DFT results

cubic Mg-Rh-Sn compound MgRh$_{2}$Sn (Fm$\bar{3}$m, no. 225) by r²SCAN → net magnetization 0.00 μB/atom
tetragonal Sn$_{4}$SbTe$_{5}$ (I4/mmm, no. 139) by r²SCAN+rVV10, from the Fermi surface → ⟨ω$_{p}$⟩ 3.63 eV
monoclinic Ba$_{3}$Ge$_{2}$N$_{2}$ (P2$_{1}$/m, no. 11) by r²SCAN+rVV10 → intermediate-to-maximum principal plasma frequency ratio 0.19, solar absorptance of a flat surface 69 %, visible light transmittance of a film 10 nm thick 47 %, LSPR quality factor −ε′/ε″ (λ = 633 nm) 0.00, reflectance R at λ = 633 nm 33 %, polarised reflectance contrast ΔR at 633 nm 12 points
monoclinic Sn$_{2}$SeS (P2$_{1}$/c, no. 14) by r²SCAN+rVV10 → net magnetization 0.00 μB/atom
orthorhombic BaSiN$_{2}$ (Cmce, no. 64) by r²SCAN+rVV10 → formation enthalpy -1.45 eV/atom
cubic BiPdSe (bismuth palladium selenide) (P2$_{1}$3, no. 198) by r²SCAN+rVV10 → formation enthalpy -0.42 eV/atom
tetragonal Mn-Ni compound Mn$_{3}$Ni (P$\bar{4}$m2, no. 115) by r²SCAN → formation enthalpy -0.12 eV/atom
orthorhombic TaBiO$_{4}$ by AMSET without the carriers' screening of phonons (r²SCAN's bands fitted to HSE06's, with spin-orbit coupling) → relative contribution of polar optical phonons to hole scattering in the pure crystal at 600 K 95 %, ratio of the maximum p-type power factor along the best axis to the worst-axis power factor at the same carrier concentration (AMSET, 600 K) 1.4, maximum p-type power factor along the best axis at 600 K from AMSET 3.9 μW/(cm K²), AMSET-predicted p-type electrical conductivity at a carrier density of 10¹⁹ cm⁻³ and T = 600 K 1 S/cm, μ$_{p}$ from AMSET at 600 K and 10¹⁹ holes/cm³ 1 cm²/(V s)